With HSE06 ΔSCF on r2SCAN+rVV10 geometries, we obtain for a C atom (in C2H5O; bonded to 3 H and C) of reacted EtOH (split into C2H5O (on Zn) and H (on O)) on hydroxyl-covered wurtzite-type ZnO(0001) bearing 5.6 bridge-bonded OH groups per square nanometer (areal coverage of 0.92 per square nanometer) (remark: the slab has an unscreened polarization field; the slab's own field lowers the top's lines by roughly 0.2 eV against the substrate's; other products may be lower) a binding energy Eb of the carbon 1s level with respect to the vacuum level of the surface without adsorbates (calibrated to one measured line) of 288.29 eV.